Calculated properties

When Ru2Cr (100) in No. 62 (slab thickness = 7.7 Å) is calculated with PET-OMat-S (machine-learned potential), the E_surf is 2.81 J m-2. When the (100) surface of BaBF5 in Pmn21 (9.9 Å film) is calculated with PET-MAD-S 1.6 (machine-learned potential), the E_surf is 0.47 J m-2. We ran HSE06 on the (001) surface of Zr6Ru5Pd in Immm (6.9 Å film) (remark: doubtful: it includes the strain energy of another functional's geometry) and found that its E_surf is 2.29 J m-2. When V3Sc2O8 (100) in No. 12 (slab thickness = 5.0 Å) is calculated with HSE06 (remark: doubtful: it includes the strain energy of another functional's geometry), the E_surf is 1.67 J m-2. We ran r2SCAN+SOC on In2PdLa2 (001) in No. 12 (slab thickness = 11.3 Å) (remark: doubtful: it includes the strain energy of another functional's geometry) and found that its E_surf is 0.80 J m-2. When the (11-20) surface of BaLa2Pt in R-3m (4.2 Å film) is calculated with HISS (remark: doubtful: it includes the strain energy of another functional's geometry), the E_surf is 0.66 J m-2. When PdPt4Ti5 (110) in No. 123 (slab thickness = 3.9 Å) is calculated with HSE06 (remark: doubtful: it includes the strain energy of another functional's geometry), the E_surf is 2.12 J m-2. We ran HSE06 on Nb2Na2Se3S (11-20) in No. 156 (slab thickness = 8.7 Å) (remark: doubtful: it includes the strain energy of another functional's geometry) and found that its E_surf is 0.93 J m-2. We ran HSE12s on In5Y4Sr (110) in No. 123 (slab thickness = 10.6 Å) (remark: doubtful: it includes the strain energy of another functional's geometry) and found that its E_surf is 0.80 J m-2. We ran r2SCAN+D3(BJ)-ATM on ZnCdMg2O4 (100) in No. 121 (slab thickness = 9.4 Å) and found that its E_surf is 2.72 J m-2. When Ni2PdGe2 (010) in No. 6 (slab thickness = 9.2 Å) is calculated with BLYP (remark: doubtful: it includes the strain energy of another functional's geometry), the E_surf is 0.81 J m-2. We ran r2SCAN+D3(BJ)-ATM on the (110) surface of La3AgO6 in P2/m (9.5 Å film) (remark: doubtful: it includes the strain energy of another functional's geometry) and found that its E_surf is 0.89 J m-2. When Cu2MgSiS2Se2 (110) in No. 42 (slab thickness = 5.5 Å) is calculated with PBEsol, the E_surf is 0.55 J m-2. When CuNb2 (001) in No. 129 (slab thickness = 9.0 Å) is calculated with HSE06 (remark: doubtful: it includes the strain energy of another functional's geometry), the E_surf is 3.06 J m-2. When AgAuCa4N2 (010) in No. 38 (slab thickness = 7.0 Å) is calculated with LDA (remark: doubtful: it includes the strain energy of another functional's geometry), the E_surf is 1.43 J m-2. We ran PBEsol on the (101) surface of Ga2Sn2Bi in I4/mmm (7.5 Å film) and found that its E_surf is 0.44 J m-2. We ran PBEsol on the (100) surface of NbW2 in Cmmm (9.5 Å film) and found that its E_surf is 3.91 J m-2. When YLuO4 (010) in No. 8 (slab thickness = 9.1 Å) is calculated with MACE-MPA-0 (machine-learned potential), the E_surf is 1.25 J m-2. We ran PET-OMat-S (machine-learned potential) on the (010) surface of TaRh2 in Cmmm (11.9 Å film) and found that its E_surf is 2.63 J m-2. When the (111) surface of DyAl3 in Pm-3m (4.9 Å film) is calculated with r²SCAN, the E_surf is 1.25 J m-2. We ran PBEsol on the (10-10) surface of Y3NiCu2Al3 in P-62m (6.0 Å film) and found that its E_surf is 1.54 J m-2. We ran r²SCAN on Ni4Rh3 (101) in No. 139 (slab thickness = 7.8 Å) and found that its E_surf is 2.33 J m-2. We ran HSE06 on VW2Ta2C5 (110) in No. 139 (slab thickness = 6.5 Å) (remark: doubtful: it includes the strain energy of another functional's geometry) and found that its E_surf is 1.42 J m-2. When the (101) surface of ScZr2Ni2 in P4/mbm (10.4 Å film) is calculated with LDA (remark: doubtful: it includes the strain energy of another functional's geometry), the E_surf is 2.03 J m-2.